Mg3WO6 (R3) was studied in r²SCAN, where its density equals 5.58 g/cm³, its energy above competing phases equals 20 meV/atom and its cohesive energy equals 5.78 eV/atom.
Within RPBE, the (101) surface of Sc2Ni3Ge4 (Cmce) is found to have an adsorption energy of C by RPBE of 2.59 eV.